Computed values

According to LAK on r²SCAN geometries, a Zn atom (bonded to 4 O; 2.55 Å from the defect) at interstitial H (charge -1; as a hydroxyl; nearest metals Zn at 2.4 Å, Zn at 2.5 Å, Zn at 2.5 Å, Zn at 2.6 Å and Ga at 2.8 Å) in non-crystalline Ga-Zn oxide of metal composition Ga:Zn = 1:5 (remark: such values missed their lab check; a learned potential made the glass; metals trap two of the electrons, and in HSE06 such forms are almost never as stable as charge +1; includes a lasting rearrangement of the glass) has a C_Q(⁶⁷Zn) of 30.1 MHz. According to LAK on r²SCAN geometries, a Zn atom (bonded to 3 O and 1 H; to 4 O without the defect; 1.73 Å from the defect) at an O vacancy holding one H (charge -1; as H on metal; the missing O was bonded to 2 Ga and 1 Zn; nearest metals Ga at 1.2 Å, Ga at 1.7 Å, Zn at 2.7 Å, Ga at 3.5 Å and Zn at 3.6 Å) in amorphous Ga-Zn oxide (Ga:Zn = 1:1) (remark: such values missed their lab check; a learned potential made the glass; metals trap two of the electrons) has a C_Q(⁶⁷Zn) of 19.8 MHz. According to LAK on r²SCAN geometries, a Zn atom (bonded to 4 O; 3.36 Å from the defect) at an O vacancy (charge +2; the missing O was bonded to 2 Ga and 1 Zn; nearest metals Zn at 2.1 Å, Ga at 2.4 Å, Zn at 2.9 Å, Ga at 2.9 Å and In at 3.1 Å) in amorphous InGaZnO4 (a-InGaZnO4) (remark: such values missed their lab check; a learned potential made the glass) has a C_Q(⁶⁷Zn) of -17.3 MHz. At the r²SCAN with semicore states level, a Zn atom (bonded to 4 O at 1.99 to 2.10 Å) in amorphous In-Zn oxide (In:Zn = 1:3) (defect-free, quenched sample 5) (remark: such values missed their lab check; a learned potential made the glass; the sign means little, as η is near 1) shows a C_Q(⁶⁷Zn) of -17.3 MHz. According to r²SCAN with semicore states, a Zn atom (bonded to 4 O at 1.96 to 2.05 Å) in non-crystalline In-Zn oxide of metal composition In:Zn = 1:5 (defect-free quenched configuration #4) (remark: such values missed their lab check; a learned potential made the glass) has a C_Q(⁶⁷Zn) of -18.6 MHz. According to HSE06 on r²SCAN geometries, a Zn atom (neighbours O at 1.89, 1.96 and 2.02 Å; H at 1.68 Å; nearest metal Zn at 2.73 Å; 1.68 Å from the defect) at an O vacancy holding one H (charge +1; as H on metal; the missing O was bonded to 1 In and 3 Zn; nearest metals Zn at 1.7 Å, In at 1.9 Å, Zn at 2.2 Å, Zn at 2.7 Å and In at 3.3 Å) in non-crystalline In-Zn oxide of metal composition In:Zn = 1:2 (remark: such values missed their lab check; a learned potential made the glass) has a C_Q(⁶⁷Zn) of -23.3 MHz and an asymmetry parameter of the nuclear quadrupole interaction of 0.43. According to r²SCAN with semicore states, a Zn atom (bonded to 4 O at 1.94 to 2.03 Å) in non-crystalline In-Zn oxide of metal composition In:Zn = 2:1 (defect-free quenched configuration #4) (remark: such values missed their lab check; a learned potential made the glass) has a C_Q(⁶⁷Zn) of 11.3 MHz. At the DFT (r2SCAN) level, a Zn atom (bonded to 4 O; 3.03 Å from the defect) at an O vacancy holding one H (charge +1; as H on metal; the missing O was bonded to 2 Ga and 1 Zn; nearest metals Ga at 1.9 Å, Zn at 2.0 Å, Ga at 2.5 Å, Ga at 2.5 Å and Zn at 3.5 Å) in non-crystalline Ga-Zn oxide of metal composition Ga:Zn = 2:1 (remark: such values missed their lab check; a learned potential made the glass; includes a lasting rearrangement of the glass) shows a C_Q(⁶⁷Zn) of 9.9 MHz and an asymmetry parameter of the nuclear quadrupole interaction of 0.44. According to LAK on r²SCAN geometries, a Zn atom (bonded to 4 O; 3.90 Å from the defect) at an O vacancy holding one H (charge +1; as H on metal; the missing O was bonded to 1 In and 3 Zn; nearest metals Zn at 1.9 Å, Zn at 2.3 Å, Zn at 2.5 Å, In at 2.8 Å and Zn at 3.8 Å) in amorphous 2:1:2 indium-gallium-zinc oxide (remark: such values missed their lab check; a learned potential made the glass) has a C_Q(⁶⁷Zn) of 15.7 MHz. According to DFT (r2SCAN), a Zn atom (bonded to 4 O; 3.95 Å from the defect) at an O vacancy holding one H (charge +1; as H on metal; the missing O was bonded to 1 In, 1 Ga and 2 Zn; nearest metals Ga at 1.8 Å, Zn at 2.2 Å, In at 2.5 Å, Zn at 2.9 Å and Ga at 3.2 Å) in amorphous 1:1:2 indium-gallium-zinc oxide (remark: such values missed their lab check; a learned potential made the glass) has a C_Q(⁶⁷Zn) of 27.2 MHz and an asymmetry parameter of the nuclear quadrupole interaction of 0.34. At the DFT (r2SCAN) level, a Zn atom (bonded to 4 O; 3.14 Å from the defect) at interstitial H (charge -1; as a hydroxyl; nearest metals Zn at 2.5 Å, Zn at 2.7 Å, Zn at 2.8 Å, Zn at 2.8 Å and Ga at 3.0 Å) in amorphous 1:1:4 indium-gallium-zinc oxide (remark: such values missed their lab check; a learned potential made the glass; metals trap two of the electrons, and in HSE06 such forms are almost never as stable as charge +1; the sign means little, as η is near 1) shows a C_Q(⁶⁷Zn) of -13.2 MHz and an asymmetry parameter of the nuclear quadrupole interaction of 0.93. At the DFT (r2SCAN) level, a Zn atom (bonded to 4 O; 2.46 Å from the defect) at interstitial H (charge -1; as H on metal; nearest metals Zn at 1.7 Å, In at 2.0 Å, Zn at 2.5 Å, Zn at 3.2 Å and In at 3.3 Å) in non-crystalline In-Zn oxide of metal composition In:Zn = 5:1 (remark: such values missed their lab check; a learned potential made the glass; usually not the lowest form at this charge) shows a C_Q(⁶⁷Zn) of -18.1 MHz and an asymmetry parameter of the nuclear quadrupole interaction of 0.50. At the r²SCAN with semicore states level, a Zn atom (bonded to 4 O at 1.98 to 2.07 Å) in amorphous 5:1:3 indium-gallium-zinc oxide (defect-free quenched configuration #5) (remark: such values missed their lab check; a learned potential made the glass; the sign means little, as η is near 1) shows a C_Q(⁶⁷Zn) of 18.9 MHz. According to DFT (r2SCAN), a Zn atom (bonded to 4 O; to 5 O without the defect; 2.64 Å from the defect) at interstitial H (charge -1; as a hydroxyl; nearest metals Zn at 2.5 Å, Ga at 2.5 Å, Zn at 2.6 Å, Zn at 2.7 Å and Zn at 3.0 Å) in non-crystalline Ga-Zn oxide of metal composition Ga:Zn = 1:2 (remark: such values missed their lab check; a learned potential made the glass; metals trap two of the electrons, and in HSE06 such forms are almost never as stable as charge +1; includes a lasting rearrangement of the glass) has a C_Q(⁶⁷Zn) of 38.5 MHz and an asymmetry parameter of the nuclear quadrupole interaction of 0.29. According to HSE06 on r²SCAN geometries, a Zn atom (bonded to 4 O; 2.86 Å from the defect) at interstitial H (charge -1; as a hydroxyl; nearest metals Ga at 2.3 Å, Zn at 2.6 Å, Ga at 2.6 Å, In at 2.8 Å and Zn at 2.9 Å) in amorphous 1:4:1 indium-gallium-zinc oxide (remark: such values missed their lab check; a learned potential made the glass; metals trap two of the electrons, and in HSE06 such forms are almost never as stable as charge +1; includes a lasting rearrangement of the glass) has a C_Q(⁶⁷Zn) of -26.5 MHz. At the DFT (r2SCAN) level, a Zn atom (bonded to 4 O; 3.26 Å from the defect) at an O vacancy (charge 0; the missing O was bonded to 2 In, 1 Ga and 1 Zn; nearest metals In at 2.3 Å, In at 2.4 Å, Zn at 2.5 Å, Ga at 3.0 Å and Zn at 3.2 Å) in amorphous 2:1:3 indium-gallium-zinc oxide (remark: such values missed their lab check; a learned potential made the glass; the sign means little, as η is near 1) shows a C_Q(⁶⁷Zn) of -28.0 MHz and an asymmetry parameter of the nuclear quadrupole interaction of 0.92.